Relaxed structures from a DFT study of In on Si's site near the interface of amorphous SiO2 on amorphous InGaZnO4

They can include metastable forms and reference structures, such as a clean host or a free molecule. Learned potentials proposed many of the starting structures, and made any amorphous part.

A periodic cell (Ga20In21O150Si34Zn20, charge -1), relaxed in r2SCAN:
245
Lattice="11 0 0 0 11 0 0 0 26.3236" pbc="T T T"
O 7.061 1.549 0.07
O 4.737 2.176 0.2
O 6.481 4.277 0.158
Si 9.498 9.956 0.226
O 4.577 10.105 0.184
O 7.909 9.55 0.407
Zn 8.931 1.996 0.528
O 1.57 7.275 0.474
In 5.07 5.723 0.728
O 1.89 10.211 0.747
O 9.967 0.421 0.794
Ga 5.591 0.581 0.795
Zn 0.174 5.887 0.752
O 6.349 7.357 1.117
O 10.253 8.832 1.117
O 2.172 2.334 1.209
O 9.25 6.057 1.262
In 0.936 0.82 1.722
In 8.329 7.798 1.731
Ga 1.027 8.61 1.872
O 8.949 3.167 2.09
O 0.808 4.759 2.297
Zn 2.514 3.763 2.412
O 5.98 10.915 2.427
O 4.143 5.285 2.528
Zn 4.57 9.464 2.679
O 2.735 8.507 2.795
Ga 10.482 3.614 2.947
O 5.933 2.828 3.091
O 0.119 7.465 3.153
O 0.628 10.241 3.169
O 3.506 0 3.382
O 0.338 2.045 3.373
Zn 7.767 2.474 3.428
O 8.099 8.634 3.602
Ga 5.367 4.461 3.749
Zn 3.622 6.998 3.677
Zn 7.34 10.382 3.778
O 3.312 2.923 3.893
O 6.85 5.582 3.927
In 4.935 1.282 4.079
Zn 0.693 5.871 4.058
Ga 2.212 9.969 4.106
O 8.523 0.867 4.231
O 5.092 8.236 4.221
O 10.199 4.5 4.585
In 10.601 0.621 4.724
In 9.919 8.178 4.674
Zn 6.784 7.409 4.767
O 2.424 6.111 4.906
Ga 2.517 2.221 5.341
O 6.141 10.919 5.266
In 8.216 4.957 5.431
O 1.686 0.597 5.48
O 4.781 4.649 5.506
O 7.198 3.106 5.583
O 2.581 9.053 5.656
O 10.446 9.819 5.743
O 8.539 6.989 5.758
Zn 5.013 9.335 5.936
O 4.232 1.875 6.078
O 0.171 6.982 6.059
Ga 3.145 4.99 6.283
In 7.863 1.208 6.351
O 10.05 1.851 6.367
O 1.805 3.589 6.441
Zn 10.774 3.654 6.367
Ga 1.878 7.545 6.456
Ga 5.587 3.48 6.753
O 6.182 7.963 6.937
O 9.383 4.801 7.301
In 2.01 10.478 7.28
O 3.018 6.429 7.41
Ga 10.002 6.621 7.476
O 8.133 10.523 7.548
O 6.587 4.909 7.644
Zn 10.01 9.811 7.618
O 4.23 10.133 7.587
O 6.143 1.813 7.668
Ga 4.505 0.951 7.763
O 3.997 3.925 7.943
Ga 7.494 8.821 7.883
O 1.539 8.601 8.148
O 2.727 1.252 8.324
Zn 5.607 6.593 8.285
O 9.193 8.098 8.256
Zn 10.338 1.639 8.38
O 8.492 2.243 8.509
Ga 2.362 3.053 8.461
O 0.295 10.966 8.459
Ga 7.946 4.044 8.617
O 0.525 3.212 8.841
O 0.355 6.127 8.753
Ga 6.856 1.473 9.424
In 2.271 6.962 9.366
O 4.352 7.617 9.47
O 6.85 9.063 9.62
O 5.053 0.691 9.73
Ga 10.756 4.673 9.678
Zn 4.833 4.116 9.847
In 4.773 9.59 9.755
O 6.617 3.311 9.943
O 8.929 4.907 9.952
Zn 0.905 9.644 9.964
O 3.129 3.064 10.267
O 6.272 6.085 10.427
O 3.447 5.587 10.582
O 2.836 10.11 10.725
O 7.687 0.714 10.887
In 3.117 1.127 10.916
In 8.366 9.654 10.887
O 10.316 10.347 10.867
O 1.374 8.011 11.06
Ga 7.916 5.866 11.222
O 0.52 4.996 11.337
Ga 4.774 6.739 11.286
O 9.78 2.549 11.445
Zn 2.347 4.287 11.53
O 8.979 7.303 11.664
Ga 10.579 0.921 11.823
In 7.754 2.702 11.803
O 1.278 1.613 11.956
O 4.777 8.519 12.009
O 5.735 2.537 12.348
In 0.148 6.924 12.339
Zn 10.575 3.869 12.642
O 7.642 4.672 12.61
In 2.709 8.956 12.685
O 7.601 9.502 12.825
O 3.616 1.118 13.005
O 4.594 5.732 13.046
O 9.944 0.086 13.414
O 2.215 6.9 13.362
Si 5.112 1.544 13.503
O 2.468 4.201 13.464
Zn 8.537 7.918 13.532
Ga 5.78 9.209 13.493
O 5.943 0.149 13.638
Zn 7.924 0.248 13.695
O 10.321 5.529 13.703
O 10.429 8.42 13.681
O 1.398 10.187 13.732
In 5.965 4.226 13.886
Si 3.144 5.658 13.865
In 1.931 2.048 13.966
O 8.236 2.135 14.032
Si 10.864 9.915 14.123
O 10.883 2.703 14.154
O 6.66 7.733 14.332
O 4.11 9.23 14.486
O 5.081 2.532 14.756
Si 9.492 2.575 14.989
Si 9.806 5.489 15.233
O 3.48 5.717 15.447
O 8.685 6.678 15.401
O 6.401 5.302 15.522
O 9.139 4.056 15.564
Si 7.03 6.742 15.577
O 10.438 10.056 15.695
O 2.142 2.061 15.948
Si 4.092 9.704 16.052
O 9.754 1.575 16.231
O 0.038 5.747 16.237
O 5.447 10.557 16.27
O 7.958 10.757 16.446
O 2.81 10.574 16.476
Si 9.559 0.024 16.638
O 4.477 3.773 16.95
Si 3.676 5.149 16.954
O 6.67 7.464 16.973
Si 2.534 1.057 17.116
O 4.207 8.462 17.071
Si 6.575 0.191 17.212
O 6.38 1.794 17.302
O 2.195 4.953 17.577
Si 0.663 5.43 17.683
Si 5.055 2.582 17.843
Si 5.294 7.533 17.826
O 4.535 6.12 17.933
O 3.859 1.493 17.971
O 1.334 0.96 18.199
O 9.985 10.761 18.162
O 10.804 4.315 18.469
O 0.591 6.802 18.532
O 6.541 10.592 18.719
Si 0.014 0.649 19.049
O 5.518 3.228 19.264
O 5.791 8.12 19.255
O 10.189 1.978 19.452
O 2.634 8.011 19.663
Si 10.568 3.489 19.833
Si 5.892 9.64 19.848
Si 1.238 7.225 19.933
O 4.34 10.01 20.173
O 3.323 4.096 20.37
O 0.41 10.87 20.384
Si 4.916 3.976 20.548
O 9.398 4.191 20.71
O 0.241 8.249 20.683
O 0.897 3.411 20.754
O 5.477 5.484 20.787
Si 3.405 8.859 20.819
O 1.508 5.952 20.897
Si 2.015 4.451 21.233
O 6.695 9.729 21.236
Si 0.701 9.648 21.372
O 4.267 7.795 21.674
O 2.279 9.568 21.727
O 5.23 3.087 21.854
Si 5.236 6.552 21.988
O 7.825 2.894 22.335
Si 8.99 4.01 22.266
O 6.675 7.142 22.381
O 6.165 0.826 22.72
O 10.897 9.848 22.723
Si 6.352 2.413 22.782
O 2.369 4.336 22.818
Si 6.794 10.335 22.755
O 8.478 5.389 22.943
O 8.383 10.535 23.026
O 10.293 3.6 23.117
O 4.58 5.758 23.244
O 9.058 7.991 23.193
Si 7.926 6.853 23.337
Si 9.539 9.518 23.484
Si 3.2 5.219 23.909
O 6.129 9.451 23.915
O 6.07 2.94 24.285
O 2.24 6.46 24.334
Si 10.514 3.657 24.735
O 7.449 6.77 24.902
O 2.953 0.588 24.952
O 2.674 8.968 24.974
O 9.913 9.782 25.016
O 0.666 2.682 25.176
O 3.556 4.367 25.244
O 10.573 5.192 25.321
O 9.021 3.23 25.369
Si 2.612 7.465 25.545
In 2.675 2.495 25.565
In 6.107 8.525 25.712
Si 2.987 10.294 25.849
Si 6.101 2.799 25.874
O 4.187 7.195 25.942
In 8.411 5.179 25.96

A periodic cell (Ga20In21O150Si34Zn20, net moment 1 μB), relaxed in r2SCAN:
245
Lattice="11 0 0 0 11 0 0 0 26.3236" pbc="T T T"
O 7.058 1.545 0.082
O 4.735 2.183 0.229
O 6.485 4.276 0.162
Si 9.497 9.961 0.226
O 4.574 10.115 0.173
O 7.904 9.557 0.403
O 1.563 7.298 0.47
Zn 8.916 1.994 0.57
In 5.043 5.72 0.669
O 1.898 10.255 0.747
O 9.965 0.424 0.809
Ga 5.6 0.568 0.795
Zn 0.162 5.923 0.787
O 6.322 7.356 1.105
O 10.245 8.834 1.119
O 2.122 2.425 1.203
O 9.236 6.064 1.273
In 0.925 0.831 1.723
In 8.299 7.802 1.718
Ga 1.017 8.619 1.873
O 8.938 3.175 2.119
O 0.799 4.777 2.319
Zn 2.529 3.857 2.401
O 5.973 10.901 2.431
O 4.14 5.269 2.498
Zn 4.559 9.456 2.665
O 2.735 8.512 2.786
Ga 10.48 3.618 2.961
O 5.919 2.822 3.086
O 0.129 7.465 3.153
O 0.626 10.24 3.16
O 3.494 0.004 3.363
O 0.331 2.039 3.37
Zn 7.76 2.486 3.459
O 8.094 8.629 3.597
Ga 5.407 4.483 3.706
Zn 3.616 7.006 3.68
O 3.247 2.853 3.822
Zn 7.342 10.372 3.78
O 6.862 5.601 3.927
In 4.951 1.255 4.07
Zn 0.675 5.875 4.09
Ga 2.206 9.97 4.105
O 8.514 0.861 4.233
O 5.09 8.235 4.217
O 10.197 4.492 4.601
In 10.586 0.611 4.72
In 9.915 8.177 4.662
Zn 6.787 7.425 4.779
O 2.429 6.099 4.894
Ga 2.49 2.195 5.329
O 6.142 10.905 5.27
O 4.741 4.582 5.442
In 8.219 4.963 5.436
O 1.671 0.571 5.466
O 7.205 3.105 5.562
O 2.584 9.044 5.647
O 10.444 9.811 5.741
O 8.54 6.995 5.758
Zn 5.002 9.322 5.94
O 4.213 1.862 6.031
O 0.17 6.973 6.048
Ga 3.141 4.985 6.279
In 7.856 1.204 6.352
O 10.044 1.84 6.371
O 1.797 3.579 6.405
Zn 10.765 3.647 6.39
Ga 1.873 7.543 6.453
Ga 5.584 3.481 6.726
O 6.183 7.964 6.94
O 9.371 4.804 7.302
In 2.003 10.466 7.277
O 3.014 6.426 7.402
Ga 9.999 6.624 7.473
O 6.122 1.822 7.644
O 6.573 4.909 7.617
Zn 10.008 9.803 7.615
O 4.222 10.132 7.581
O 8.134 10.526 7.551
Ga 4.491 0.95 7.741
O 3.982 3.92 7.907
Ga 7.49 8.828 7.89
O 1.522 8.597 8.139
O 2.713 1.255 8.282
Zn 5.619 6.605 8.305
O 9.188 8.098 8.257
Zn 10.315 1.629 8.385
Ga 2.344 3.051 8.438
O 8.471 2.248 8.499
O 0.288 10.965 8.462
Ga 7.93 4.053 8.61
O 0.352 6.123 8.742
O 0.504 3.218 8.803
Ga 6.829 1.484 9.415
In 2.264 6.96 9.361
O 4.338 7.625 9.467
O 6.843 9.076 9.623
O 5.035 0.702 9.711
Ga 10.745 4.674 9.672
Zn 4.809 4.117 9.823
In 4.765 9.597 9.76
O 6.595 3.319 9.933
O 8.918 4.91 9.943
Zn 0.89 9.642 9.968
O 3.105 3.061 10.237
O 6.276 6.111 10.404
O 3.454 5.578 10.564
O 2.823 10.115 10.713
O 7.666 0.728 10.877
In 3.098 1.131 10.909
In 8.354 9.662 10.902
O 10.303 10.364 10.857
O 1.366 8.014 11.051
Ga 7.915 5.883 11.208
O 0.513 5 11.328
Ga 4.771 6.744 11.277
O 9.782 2.558 11.431
Zn 2.341 4.287 11.516
O 8.976 7.316 11.663
Ga 10.574 0.93 11.828
In 7.761 2.705 11.8
O 1.272 1.624 11.951
O 4.775 8.527 12
O 5.736 2.549 12.348
In 0.147 6.929 12.343
Zn 10.573 3.879 12.643
O 7.642 4.68 12.589
In 2.708 8.96 12.687
O 7.601 9.512 12.841
O 3.613 1.124 12.99
O 4.592 5.738 13.029
O 2.216 6.901 13.348
O 9.936 0.089 13.409
O 2.468 4.201 13.446
Si 5.107 1.54 13.489
Zn 8.54 7.922 13.54
Ga 5.775 9.206 13.496
O 5.937 0.153 13.638
Zn 7.92 0.244 13.748
O 10.336 5.535 13.715
O 10.432 8.428 13.678
O 1.395 10.203 13.717
In 5.974 4.254 13.868
Si 3.143 5.657 13.854
In 1.922 2.05 13.962
O 8.23 2.143 14.023
O 10.876 2.704 14.145
Si 10.865 9.924 14.121
O 6.654 7.723 14.32
O 4.104 9.228 14.479
O 5.082 2.555 14.726
Si 9.486 2.583 14.986
Si 9.809 5.495 15.244
O 3.483 5.706 15.434
O 8.684 6.686 15.394
O 6.407 5.3 15.518
O 9.131 4.064 15.555
Si 7.028 6.745 15.575
O 10.444 10.068 15.692
O 2.165 2.063 15.937
Si 4.085 9.697 16.051
O 9.748 1.583 16.225
O 0.022 5.741 16.272
O 5.445 10.546 16.259
O 7.956 10.763 16.413
O 2.807 10.574 16.471
Si 9.557 0.032 16.633
O 4.486 3.762 16.933
Si 3.676 5.135 16.942
O 6.662 7.467 16.965
Si 2.533 1.056 17.113
O 4.196 8.454 17.066
Si 6.574 0.182 17.199
O 6.372 1.784 17.288
O 2.197 4.928 17.563
Si 0.67 5.411 17.707
Si 5.054 2.577 17.842
Si 5.285 7.526 17.821
O 4.533 6.109 17.921
O 3.854 1.493 17.974
O 1.318 0.966 18.177
O 9.967 10.769 18.159
O 10.823 4.295 18.508
O 0.62 6.776 18.566
O 6.551 10.579 18.703
Si 0.015 0.636 19.048
O 5.785 8.113 19.249
O 5.527 3.232 19.254
O 10.202 1.961 19.49
O 2.659 7.989 19.693
Si 5.899 9.633 19.837
Si 10.589 3.469 19.872
Si 1.266 7.198 19.968
O 4.35 10.012 20.171
O 3.338 4.056 20.396
O 0.435 10.828 20.358
Si 4.936 3.975 20.547
O 0.267 8.216 20.721
O 0.914 3.387 20.799
O 9.426 4.171 20.762
O 5.466 5.495 20.779
Si 3.426 8.861 20.833
O 1.544 5.927 20.935
O 6.708 9.72 21.223
Si 2.04 4.424 21.266
Si 0.72 9.632 21.378
O 4.306 7.817 21.697
O 2.297 9.567 21.741
O 5.29 3.101 21.851
Si 5.26 6.558 21.988
Si 9.031 3.989 22.319
O 7.869 2.874 22.41
O 6.717 7.112 22.371
O 6.176 0.818 22.713
O 10.906 9.86 22.722
Si 6.801 10.324 22.741
Si 6.377 2.401 22.795
O 2.407 4.314 22.856
O 8.524 5.37 23.005
O 8.387 10.521 23.025
O 10.338 3.578 23.173
O 9.085 7.983 23.217
O 4.604 5.773 23.255
Si 7.955 6.843 23.349
Si 9.553 9.519 23.486
Si 3.221 5.246 23.918
O 6.124 9.44 23.897
O 6.045 2.914 24.298
O 2.242 6.476 24.326
Si 10.536 3.653 24.789
O 2.964 0.616 24.948
O 7.454 6.771 24.91
O 2.647 8.998 24.968
O 9.922 9.803 25.019
O 0.696 2.668 25.247
O 3.581 4.418 25.282
O 9.044 3.225 25.412
O 10.604 5.182 25.366
Si 2.596 7.492 25.533
In 2.736 2.521 25.551
In 6.104 8.522 25.691
Si 2.987 10.316 25.841
Si 6.102 2.797 25.887
O 4.173 7.23 25.928
In 8.416 5.181 25.964

A periodic cell (Ga20In21O150Si34Zn20, charge +1), relaxed in r2SCAN:
245
Lattice="11 0 0 0 11 0 0 0 26.3236" pbc="T T T"
O 7.053 1.54 0.075
O 4.732 2.181 0.219
O 6.482 4.271 0.166
Si 9.488 9.947 0.225
O 4.55 10.1 0.214
O 7.893 9.549 0.401
Zn 8.916 1.986 0.534
O 1.554 7.29 0.474
In 5.025 5.701 0.653
O 9.952 0.414 0.805
Ga 5.591 0.568 0.781
Zn 0.158 5.91 0.771
O 1.875 10.226 0.763
O 6.297 7.351 1.109
O 10.229 8.83 1.14
O 2.124 2.387 1.198
O 9.232 6.056 1.272
In 0.903 0.83 1.709
In 8.278 7.791 1.7
Ga 1.016 8.622 1.852
O 8.952 3.159 2.1
O 0.808 4.768 2.315
Zn 2.522 3.8 2.401
O 5.963 10.914 2.431
O 4.13 5.272 2.502
Zn 4.55 9.458 2.624
O 2.739 8.511 2.792
Ga 10.483 3.613 2.95
O 5.932 2.828 3.091
O 0.155 7.472 3.164
O 0.623 10.247 3.17
O 0.341 2.043 3.381
Zn 7.768 2.48 3.43
O 3.508 10.984 3.392
O 8.084 8.634 3.586
Ga 5.382 4.477 3.71
Zn 3.617 6.988 3.651
O 3.283 2.867 3.848
Zn 7.343 10.382 3.756
O 6.845 5.602 3.928
In 4.95 1.267 4.068
Zn 0.688 5.864 4.065
Ga 2.199 9.957 4.105
O 8.517 0.865 4.236
O 5.096 8.23 4.211
O 10.198 4.492 4.594
In 9.912 8.178 4.648
In 10.597 0.612 4.717
Zn 6.785 7.43 4.76
O 2.423 6.119 4.908
Ga 2.507 2.202 5.335
O 6.152 10.908 5.264
In 8.22 4.959 5.426
O 1.678 0.58 5.483
O 4.754 4.609 5.461
O 7.205 3.107 5.577
O 8.502 7.003 5.713
O 2.585 9.044 5.655
O 10.441 9.811 5.733
Zn 5.002 9.331 5.928
O 4.231 1.865 6.053
O 0.147 6.981 6.059
In 7.842 1.194 6.34
Ga 3.147 4.988 6.286
O 10.041 1.842 6.38
O 1.803 3.581 6.418
Zn 10.772 3.656 6.375
Ga 1.869 7.529 6.427
Ga 5.588 3.481 6.73
O 6.194 7.971 6.931
O 9.376 4.816 7.294
In 2.027 10.465 7.28
O 3.002 6.433 7.405
Ga 10.032 6.613 7.515
O 6.577 4.91 7.635
Zn 10.021 9.798 7.601
O 4.241 10.13 7.579
O 8.149 10.533 7.556
O 6.142 1.818 7.661
Ga 4.509 0.949 7.753
O 3.99 3.925 7.915
Ga 7.5 8.836 7.89
O 9.197 8.094 8.244
O 1.513 8.61 8.155
O 2.728 1.247 8.307
Zn 5.635 6.604 8.306
Zn 10.319 1.633 8.375
Ga 2.355 3.05 8.443
O 8.493 2.259 8.518
O 0.288 10.972 8.461
Ga 7.94 4.06 8.617
O 0.513 3.206 8.814
O 0.371 6.108 8.766
Ga 6.845 1.478 9.428
In 2.279 6.963 9.361
O 4.354 7.624 9.459
O 6.862 9.074 9.627
O 5.055 0.693 9.723
Ga 10.757 4.655 9.692
Zn 4.826 4.122 9.823
In 4.781 9.591 9.776
O 6.613 3.311 9.947
O 8.93 4.925 9.943
Zn 0.896 9.628 9.951
O 3.124 3.066 10.241
O 6.277 6.101 10.409
O 3.456 5.586 10.566
O 2.825 10.11 10.706
O 10.321 10.362 10.839
O 7.693 0.72 10.889
In 3.101 1.128 10.895
In 8.376 9.629 10.921
O 1.365 8.019 11.049
Ga 7.92 5.89 11.211
O 0.523 4.998 11.342
Ga 4.777 6.742 11.285
O 9.799 2.566 11.426
Zn 2.357 4.287 11.52
O 8.969 7.338 11.663
Ga 10.588 0.932 11.82
In 7.78 2.71 11.815
O 1.281 1.629 11.945
O 4.784 8.532 11.997
O 5.753 2.546 12.355
In 0.162 6.93 12.353
O 7.652 4.687 12.592
Zn 10.593 3.881 12.656
In 2.714 8.971 12.694
O 7.609 9.511 12.863
O 3.621 1.113 12.977
O 4.595 5.737 13.028
O 2.223 6.905 13.343
O 9.928 0.083 13.383
O 2.469 4.203 13.448
Si 5.109 1.532 13.484
Ga 5.773 9.202 13.508
O 5.946 0.151 13.643
Zn 8.545 7.916 13.563
O 10.335 5.54 13.711
O 10.436 8.433 13.673
O 1.391 10.218 13.707
Zn 7.925 0.243 13.776
In 5.978 4.263 13.867
Si 3.145 5.658 13.858
In 1.932 2.042 13.96
O 8.234 2.143 14.025
O 10.878 2.696 14.142
Si 10.864 9.93 14.116
O 6.649 7.711 14.313
O 4.101 9.23 14.479
O 5.07 2.564 14.71
Si 9.49 2.588 14.992
Si 9.815 5.503 15.246
O 3.492 5.71 15.432
O 8.684 6.694 15.383
O 9.136 4.071 15.549
O 6.417 5.293 15.521
Si 7.027 6.744 15.581
O 10.435 10.08 15.68
O 2.173 2.061 15.933
Si 4.083 9.696 16.058
O 9.75 1.589 16.227
O 0.028 5.756 16.265
O 5.445 10.543 16.256
O 7.952 10.774 16.397
O 2.804 10.573 16.469
Si 9.552 0.037 16.635
O 4.488 3.76 16.923
Si 3.677 5.134 16.944
O 6.658 7.469 16.964
Si 2.53 1.054 17.118
O 4.194 8.449 17.065
Si 6.571 0.182 17.2
O 6.364 1.784 17.283
O 2.195 4.925 17.553
Si 0.672 5.422 17.705
Si 5.052 2.58 17.846
Si 5.283 7.526 17.829
O 4.535 6.106 17.922
O 3.85 1.495 17.975
O 1.308 0.967 18.17
O 9.961 10.771 18.158
O 10.812 4.309 18.494
O 0.632 6.787 18.56
O 6.558 10.576 18.7
Si 0.005 0.645 19.049
O 5.523 3.24 19.253
O 5.786 8.116 19.252
O 10.192 1.974 19.472
O 2.662 8.005 19.69
Si 5.903 9.637 19.844
Si 10.575 3.483 19.86
Si 1.271 7.211 19.965
O 4.355 10.021 20.173
O 3.328 4.052 20.389
O 0.419 10.845 20.362
Si 4.926 3.979 20.547
O 9.408 4.184 20.746
O 0.267 8.228 20.714
O 0.899 3.403 20.788
O 5.45 5.5 20.783
Si 3.422 8.876 20.836
O 1.551 5.939 20.931
O 6.712 9.725 21.229
Si 2.033 4.43 21.259
Si 0.712 9.644 21.377
O 4.296 7.828 21.702
O 2.291 9.587 21.736
O 5.28 3.101 21.848
Si 5.246 6.566 21.989
Si 9.014 3.991 22.302
O 7.863 2.865 22.391
O 6.703 7.12 22.376
O 6.167 0.818 22.72
O 10.893 9.862 22.72
Si 6.372 2.401 22.788
Si 6.788 10.323 22.752
O 2.399 4.313 22.85
O 8.498 5.361 23.006
O 8.371 10.51 23.061
O 10.328 3.59 23.152
O 9.081 7.973 23.211
O 4.591 5.781 23.26
Si 7.944 6.841 23.344
Si 9.548 9.508 23.49
Si 3.211 5.242 23.914
O 6.09 9.447 23.903
O 6.051 2.925 24.291
O 2.224 6.466 24.329
Si 10.525 3.652 24.765
O 7.447 6.774 24.911
O 2.95 0.606 24.977
O 2.634 8.991 24.974
O 9.93 9.767 25.027
O 0.681 2.667 25.224
O 3.574 4.416 25.282
O 9.032 3.225 25.391
O 10.593 5.178 25.357
Si 2.584 7.483 25.53
In 2.717 2.521 25.551
In 6.09 8.503 25.679
Si 6.099 2.795 25.877
O 4.16 7.224 25.93
Si 2.97 10.301 25.858
In 8.409 5.177 25.952

A periodic cell (Ga20In21O150Si34Zn20, charge +1), relaxed in HSE06:
245
Lattice="11 0 0 0 11 0 0 0 26.3236" pbc="T T T"
O 7.047 1.68 0.147
Si 9.417 9.838 0.145
O 7.753 9.668 0.197
O 4.71 3.044 0.284
O 1.486 7.534 0.45
Zn 9.131 2.001 0.484
In 4.997 5.419 0.523
O 9.848 0.294 0.555
Zn 0.373 5.801 0.589
Ga 6.534 0.017 0.654
O 2.096 2.465 1.086
O 9.459 5.879 1.081
O 6.538 7.021 1.159
O 9.961 8.744 1.218
In 8.436 7.308 2.05
Ga 0.674 8.44 2.046
O 9.064 3.033 2.139
O 0.913 4.772 2.299
In 1.859 0.993 2.384
Zn 2.682 3.849 2.357
O 6.23 10.856 2.419
O 4.231 5.162 2.487
Ga 10.596 3.577 2.92
O 2.331 8.186 2.927
O 0.776 10.242 2.972
Zn 5.05 9.439 3.123
O 3.505 10.745 3.115
O 6.003 2.783 3.165
O 10.665 7.315 3.207
Zn 7.845 2.368 3.43
O 0.412 2.033 3.49
Zn 3.548 6.816 3.541
O 3.124 2.421 3.651
Ga 5.568 4.486 3.689
O 8.023 8.492 3.722
In 4.937 1.184 3.924
O 7.045 5.562 3.916
Zn 7.448 10.309 3.981
Zn 0.641 5.869 4.098
Ga 2.255 9.684 4.052
O 5.018 7.896 4.209
O 8.543 0.81 4.405
O 10.244 4.437 4.578
In 10.661 0.582 4.734
O 2.395 6.014 4.902
Zn 6.742 7.303 4.936
In 9.797 8.145 4.882
O 5.741 10.507 4.943
O 1.814 0.454 5.373
Ga 2.606 2.114 5.396
O 4.788 4.527 5.381
In 8.327 4.892 5.474
O 7.29 3.081 5.619
O 2.717 8.945 5.667
O 10.703 9.752 5.685
O 8.519 6.903 5.932
O 4.379 1.839 5.953
Zn 4.825 9.11 6.033
O 0.17 6.941 6.081
Ga 3.209 4.958 6.261
O 10.232 1.805 6.418
O 1.895 3.535 6.361
Zn 10.882 3.638 6.374
In 8.109 1.353 6.534
Ga 1.891 7.474 6.471
Ga 5.641 3.43 6.696
O 6.178 7.909 6.962
O 8.222 10.369 7.11
In 2.023 10.421 7.247
O 9.462 4.744 7.327
O 3.038 6.366 7.412
Ga 10.018 6.588 7.539
O 6.622 4.857 7.613
Zn 10.083 9.771 7.568
O 4.218 10.108 7.649
Ga 4.527 0.918 7.699
O 6.199 1.717 7.659
Ga 7.518 8.833 7.836
O 4.054 3.868 7.879
O 2.732 1.28 8.055
O 1.556 8.558 8.089
O 9.215 8.112 8.253
Ga 2.41 3.031 8.434
Zn 5.687 6.577 8.378
Zn 10.451 1.637 8.478
O 8.55 2.217 8.515
O 0.335 10.917 8.461
Ga 7.972 4.022 8.626
O 0.582 3.241 8.811
O 0.386 6.129 8.775
In 2.293 6.981 9.369
Ga 6.739 1.499 9.489
O 4.349 7.653 9.49
O 6.881 9.275 9.521
O 4.968 0.737 9.729
Ga 10.786 4.673 9.691
Zn 4.817 4.09 9.817
In 4.758 9.62 9.789
O 6.62 3.334 9.921
O 8.951 4.919 9.933
Zn 0.905 9.69 10.034
O 3.116 3.024 10.226
O 6.322 6.195 10.384
O 3.512 5.564 10.535
O 2.832 10.161 10.774
O 7.653 0.769 10.882
In 8.36 9.734 10.901
O 10.297 10.446 10.863
O 1.377 8.027 11.043
In 3.15 1.156 11.053
Ga 7.949 5.902 11.198
O 0.543 5.018 11.338
Ga 4.792 6.762 11.282
O 9.789 2.571 11.45
Zn 2.37 4.305 11.498
O 8.988 7.344 11.646
In 7.766 2.719 11.836
Ga 10.599 0.966 11.9
O 1.299 1.654 12.021
O 4.785 8.553 12.003
O 5.735 2.561 12.328
In 0.143 6.966 12.34
Zn 10.576 3.909 12.645
O 7.611 4.704 12.559
In 2.712 8.974 12.722
O 7.593 9.544 12.805
O 4.599 5.782 13.029
O 3.634 1.204 13.097
O 2.221 6.929 13.335
O 9.944 0.1 13.445
O 2.493 4.242 13.431
Si 5.155 1.61 13.533
Zn 8.525 7.954 13.523
Ga 5.781 9.263 13.493
O 5.963 0.202 13.652
O 10.258 5.576 13.663
O 10.412 8.441 13.692
Zn 7.935 0.266 13.76
O 1.379 10.171 13.753
In 5.989 4.306 13.889
Si 3.151 5.697 13.852
In 1.941 2.158 14.018
O 8.258 2.172 14.011
O 10.883 2.751 14.158
Si 10.852 9.924 14.166
O 6.666 7.817 14.36
O 4.109 9.318 14.462
O 5.178 2.617 14.764
Si 9.493 2.621 14.99
Si 9.779 5.537 15.208
O 3.458 5.744 15.431
O 8.668 6.724 15.409
O 9.124 4.102 15.545
O 6.378 5.388 15.516
Si 7.021 6.817 15.601
O 10.384 10.078 15.725
O 2.151 2.15 15.981
Si 4.078 9.788 16.031
O 9.746 1.611 16.217
O 0.045 5.799 16.156
O 5.426 10.642 16.28
O 2.798 10.656 16.453
O 7.927 10.839 16.505
Si 9.534 0.076 16.669
O 4.421 3.831 16.98
Si 3.631 5.212 16.955
O 6.65 7.526 16.999
O 4.178 8.518 17.007
Si 2.525 1.121 17.129
Si 6.532 0.279 17.245
O 6.345 1.88 17.355
O 2.147 5.069 17.582
Si 0.622 5.573 17.634
Si 5.243 7.601 17.797
Si 5.009 2.654 17.884
O 4.491 6.193 17.916
O 3.839 1.541 17.999
O 1.323 1.012 18.195
O 9.97 10.857 18.195
O 0.526 6.998 18.39
O 10.723 4.517 18.453
O 6.445 10.678 18.75
Si -0.001 0.775 19.05
O 5.661 8.214 19.237
O 5.424 3.302 19.314
O 10.199 2.133 19.387
O 2.502 8.245 19.591
Si 10.51 3.65 19.789
Si 1.112 7.437 19.809
Si 5.765 9.716 19.838
O 4.243 10.123 20.256
O 0.383 0.061 20.426
O 3.268 4.241 20.485
Si 4.855 4.053 20.605
O 0.089 8.429 20.569
O 0.822 3.636 20.732
O 9.281 4.268 20.661
O 1.42 6.161 20.747
O 5.456 5.55 20.831
Si 3.259 8.971 20.822
Si 1.914 4.699 21.209
O 6.599 9.733 21.224
Si 0.535 9.776 21.358
O 4.138 7.853 21.601
O 2.103 9.589 21.78
O 5.201 3.155 21.901
Si 5.148 6.659 21.963
Si 8.926 3.988 22.206
O 7.808 2.838 22.298
O 6.587 7.266 22.39
O 10.564 9.994 22.618
O 6.172 0.844 22.677
Si 6.515 10.29 22.732
Si 6.327 2.43 22.776
O 2.172 4.763 22.816
O 9.133 7.811 22.922
O 10.268 3.626 22.994
O 8.303 5.295 22.976
Si 7.892 6.835 23.206
O 4.513 5.929 23.266
O 7.962 10.076 23.421
Si 9.399 9.317 23.471
O 3.412 0.303 23.658
O 5.396 9.593 23.761
Si 3.051 5.588 23.895
O 6.081 2.865 24.303
O 2.303 6.954 24.335
Si 10.729 3.612 24.555
O 0.971 2.66 24.748
O 7.537 6.889 24.807
Si 4.179 10.277 24.755
O 3.877 0.958 24.938
O 9.873 9.322 25.005
O 10.837 5.147 25.144
O 9.318 3.192 25.337
O 3.322 4.747 25.257
O 2.954 9.312 25.254
In 2.824 2.719 25.533
In 8.626 5.186 25.706
Si 2.696 7.772 25.679
In 6.212 8.214 25.846
Si 6.146 2.922 25.902
O 5.172 10.088 26.141
O 4.204 7.253 26.16
O 6.771 4.394 26.277
